DFT results

| Formula | Space group | Case | Method | Remark | Result |
|---|---|---|---|---|---|
| wurtzite AlN | P63mc | Sc on Al's site next to a vacancy of N, charge +1, atom: Al with 3 N at 1.85 to 1.88 Å, 1.9 Å from the defect | HSE06 ΔSCF on r2SCAN geometries | such values missed their lab check, which had only other elements | Al 2p core-level shift relative to the perfect crystal 0.68 eV |
| gas-phase formation of HfCl<sub>2</sub>F<sub>2</sub> and HCl from HfCl<sub>3</sub>F and HF by protonolysis | - | - | ωB97X-D3(BJ) | - | r(Hf–Cl) of the reacting bond in the first reactant 2.32 Å; Hf–Cl Mayer bond order in the first reactant (reacting bond) 1.14; atomic charge of Hf in the first reactant from Hirshfeld population analysis 0.76 e; second reactant's reacting H–F bond length 0.93 Å; H-F Mayer BO (reacting bond, reactant 2) 0.97 |
| tantalum carbide | No. 225 | free-standing (111) slab, 1.16 nm thick,, 9 atomic layers, both faces Ta-terminated, 300 K, current along [10-1] | RPBE on rescaled r2SCAN geometries | not checked against measurements | G<sub>ball</sub>/W 6.29 G₀/nm; ballistic conductance per unit area 0.417 ×10¹⁵ S/m²; area-normalized ballistic conductance relative to bulk 0.394; conductivity normalised by its bulk value at the same constant τ 0.164 |
| initially bare Ru(0001), then modified (added O: 1.3 per nm²) | - | recoil ejection of Ru from the surface, kick along the outward normal to the Ru atom, which has 9 Ru-Ru and 1 Ru-O bonds to the surface and lies 1.09 Å below the highest atom, 0.76 nm² cell at 0 K, one trajectory after a recoil of 9.393 eV | r2SCAN molecular dynamics | - | Ru rise (t = 13.97 fs) 0.57 Å; Ru rise (t = 25.96 fs) 1.02 Å; Ru rise (t = 41.66 fs) 1.55 Å; Ru rise (t = 59.2 fs) 2.07 Å; Ru rise (t = 77.2 fs) 2.53 Å; Ru rise (t = 101.2 fs) 3.04 Å |